Calculated properties

r²SCAN run on regular Si-Si bond near the SiO2/strained-Si0.75Ge0.25(001) interface (lattice-matched in plane to Si), 1.5 Å into the Si0.75Ge0.25 from interface 1, total charge 0, reaction: Si-Si + H2O → Si-OH + H-Si (remark: one path at one site in one model; a route with other bond changes is lower; HSE06 and r2SCAN have different tops; not checked against measurements) finished: energy of the transition state relative to the neutral site alone and H2O in the gas = 3.07 eV